DFT results

Task: estimate the r2SCAN ΔSCF result for S at the O position complexed with In at the Hf position (SO–InHf) in monoclinic HfO<sub>2</sub> (charge +1, on the O site with 3 Hf at 2.04 to 2.14 Å, atom: In with 6 O at 2.05 to 2.47 Å and 1 S at 2.42 Å, part of the defect) (remark: such values missed their lab check, which had only other elements).
Answer: In 3d core-level binding energy shift relative to substitutional In on the Hf site in charge state -1 0.77 eV, initial-state In 3d binding-energy shift with respect to the In_Hf defect with charge -1 0.98 eV and final-state contribution to the In 3d core-level shift relative to In on the Hf site in charge state -1 -0.21 eV

Task: estimate the LAK ΔSCF on r2SCAN geometries result for an In atom (with a share of the trapped electrons; neighbours O at 2.16, 2.21 and 2.33 Å; H at 1.91 Å; nearest metal Ga at 2.55 Å; 1.74 Å from the defect) at an O vacancy holding one H (charge -1; as H on metal; the missing O was bonded to 2 In, 1 Ga and 1 Zn; nearest metals In at 1.7 Å, Zn at 2.2 Å, Ga at 2.3 Å, In at 3.1 Å and Ga at 3.4 Å) in amorphous indium gallium zinc oxide with an atomic ratio of In:Ga:Zn = 2:3:1 (remark: not checked against measurements; a learned potential made the glass; it may ionize in a larger cell; metals trap two of the electrons, and in HSE06 such forms are almost never as stable as charge +1; without the cell's charged background, about 0.2 eV higher per unit of positive charge).
Answer: In 3d BE shift vs. mean In BE of the defect-free film -0.47 eV

Q: What does r2SCAN ΔSCF give for an In atom (neighbours O at 2.07, 2.07, 2.11, 2.19 and 2.22 Å; nearest metal Zn at 3.06 Å; 2.64 Å from the defect) at interstitial H (charge +1; as a hydroxyl; nearest metals In at 2.6 Å, Ga at 2.7 Å, In at 2.7 Å, In at 2.8 Å and In at 2.8 Å) in amorphous indium gallium zinc oxide with an atomic ratio of In:Ga:Zn = 3:1:1 (remark: not checked against measurements; a learned potential made the glass; without the cell's charged background, about 0.2 eV higher per unit of positive charge)?
A: The In 3d BE shift vs. mean In BE of the defect-free film is 0.11 eV.

Task: estimate the HSE06 ΔSCF on r2SCAN geometries result for an In atom (with a share of the trapped electrons; neighbours O at 2.09, 2.14, 2.21 and 2.22 Å; nearest metal In at 3.16 Å; 4.34 Å from the defect) at interstitial H (charge -1; as a hydroxyl; nearest metals In at 2.5 Å, In at 2.7 Å, In at 2.8 Å, In at 2.9 Å and In at 2.9 Å) in In<sub>2</sub>O<sub>3</sub> (amorphous) (remark: not checked against measurements; a learned potential made the glass; it may ionize in a larger cell; metals trap two of the electrons, and in HSE06 such forms are almost never as stable as charge +1; includes a lasting rearrangement of the glass; without the cell's charged background, about 0.2 eV higher per unit of positive charge).
Answer: In 3d BE shift vs. mean In BE of the defect-free film -0.40 eV

Task: estimate the r2SCAN ΔSCF on HSE06 geometries result for an In atom (bonded to 6 O at 2.05 to 2.33 Å; 4.0 Å from the defect's centre; 1.7 Å into the amorphous InGaZnO4 from the interface) at N on O's site with added H (charge +5; spin moment 1 μB; 0.9 Å into the amorphous InGaZnO4 from the interface) in a stack of amorphous InGaZnO<sub>4</sub> capped with amorphous SiO<sub>2</sub> (model no. 2) (remark: atoms' shifts narrowly missed their lab check; one small model of the interface; the mean of any spin-split line; includes a wider rearrangement of the stack; an unsure alignment; atoms move off their sites).
Answer: In 3d core-level shift (CLS) referenced to the same atom in the defect-free cell 1.13 eV

Q: What does r2SCAN ΔSCF give for an In atom (with a share of the trapped electrons; neighbours O at 2.10, 2.21, 2.24, 2.29 and 2.37 Å; nearest metal Ga at 3.10 Å; 2.06 Å from the defect) at an O vacancy (charge 0; the missing O was bonded to 2 In and 1 Ga; nearest metals In at 1.9 Å, In at 2.1 Å, Ga at 2.2 Å, In at 3.6 Å and In at 3.6 Å) in amorphous In-Ga oxide (In:Ga = 2:1) (remark: not checked against measurements; a learned potential made the glass; it may ionize in a larger cell)?
A: The In 3d BE shift vs. mean In BE of the defect-free film is -0.20 eV.

Task: estimate the HSE06 ΔSCF on r2SCAN geometries result for the nearest metal to an H on metal at an O vacancy holding one H (charge +1) in amorphous In-Ga-Zn oxide (In:Ga:Zn = 5:1:3) (remark: not checked against measurements; a learned potential made the glass; without the cell's charged background, about 0.2 eV higher per unit of positive charge; some sites aren't minima in HSE06; some sites include a lasting rearrangement of the glass).
Answer: average In 3d binding energy shift for 7 sites occupied by In, with respect to the In average in the defect-free film 0.26 eV, min. ΔBE(In 3d) (7 In sites, vs. mean In BE of the defect-free film) -0.08 eV, shift in In 3d core-electron binding energy (ΔCEBE) from the In average of the film without defects, maximum of 7 indium sites 0.86 eV and site-averaged indium 3d core-electron binding energy shift (ΔCEBE) for the 4 sites bonded to 5 oxygen and 1 hydrogen atoms, relative to the indium mean in the defect-free film 0.16 eV

Q: What does r2SCAN ΔSCF give for an In atom (neighbours O at 2.10, 2.12, 2.20 and 2.28 Å; H at 1.79 Å; nearest metal Ga at 3.15 Å; 1.79 Å from the defect) at an O vacancy holding one H (charge -1; as H on metal; the missing O was bonded to 2 In and 2 Zn; nearest metals Zn at 1.7 Å, In at 1.8 Å, Zn at 2.0 Å, In at 2.4 Å and In at 3.5 Å) in amorphous indium gallium zinc oxide with an atomic ratio of In:Ga:Zn = 2:1:3 (remark: not checked against measurements; a learned potential made the glass; it may ionize in a larger cell; metals trap two of the electrons, and in HSE06 such forms are almost never as stable as charge +1; without the cell's charged background, about 0.2 eV higher per unit of positive charge)?
A: The In 3d BE shift vs. mean In BE of the defect-free film is -0.10 eV.

Q: What does HSE06 ΔSCF on r2SCAN geometries give for an In atom (with a share of the trapped electrons; neighbours O at 2.11, 2.21, 2.21 and 2.57 Å; nearest metal Zn at 2.55 Å; 3.24 Å from the defect) at interstitial H (charge -1; as a hydroxyl; nearest metals Zn at 2.4 Å, Zn at 2.4 Å, Zn at 2.7 Å, Zn at 2.7 Å and Zn at 3.0 Å) in non-crystalline In-Zn oxide of metal composition In:Zn = 1:5 (remark: not checked against measurements; a learned potential made the glass; it may ionize in a larger cell; metals trap two of the electrons, and in HSE06 such forms are almost never as stable as charge +1; includes a lasting rearrangement of the glass; without the cell's charged background, about 0.2 eV higher per unit of positive charge)?
A: The In 3d BE shift vs. mean In BE of the defect-free film is -0.42 eV.

Q: What does r2SCAN ΔSCF give for an In atom (neighbours O at 2.17, 2.18, 2.18, 2.22, 2.22 and 2.43 Å; nearest metal In at 3.09 Å; 3.34 Å from the defect) at interstitial H (charge +1; as a hydroxyl; nearest metals Ga at 2.4 Å, Zn at 2.4 Å, Ga at 2.9 Å, Zn at 3.0 Å and In at 3.3 Å) in amorphous indium gallium zinc oxide with an atomic ratio of In:Ga:Zn = 2:1:2 (remark: not checked against measurements; a learned potential made the glass; without the cell's charged background, about 0.2 eV higher per unit of positive charge)?
A: The In 3d BE shift vs. mean In BE of the defect-free film is 0.46 eV.

Task: estimate the r2SCAN ΔSCF result for an In atom (neighbours O at 2.05, 2.06, 2.07, 2.09 and 2.52 Å; nearest metal Zn at 3.18 Å; 2.58 Å from the defect) at interstitial H (charge +1; as a hydroxyl; nearest metals In at 2.6 Å, In at 2.7 Å, In at 2.8 Å, In at 2.9 Å and Ga at 3.1 Å) in amorphous indium gallium zinc oxide with an atomic ratio of In:Ga:Zn = 4:2:3 (remark: not checked against measurements; a learned potential made the glass; without the cell's charged background, about 0.2 eV higher per unit of positive charge).
Answer: In 3d BE shift vs. mean In BE of the defect-free film 0.29 eV

Task: estimate the LAK ΔSCF on r2SCAN geometries result for an In atom (with a share of the trapped electrons; neighbours O at 2.12, 2.14, 2.30 and 2.37 Å; nearest metal In at 2.87 Å; 1.69 Å from the defect) at an O vacancy with one H 4.0 Å away (charge -1; as H on metal; the missing O was bonded to 2 In and 2 Zn; the metals nearest to the vacant site are In at 1.3 Å, In at 1.7 Å, In at 2.8 Å, Zn at 3.8 Å and Ga at 3.8 Å) in amorphous In-Ga-Zn oxide (In:Ga:Zn = 3:1:2) (remark: not checked against measurements; a learned potential made the glass; metals trap two of the electrons, and in HSE06 such forms are almost never as stable as charge +1; without the cell's charged background, about 0.2 eV higher per unit of positive charge).
Answer: In 3d BE shift vs. mean In BE of the defect-free film -0.36 eV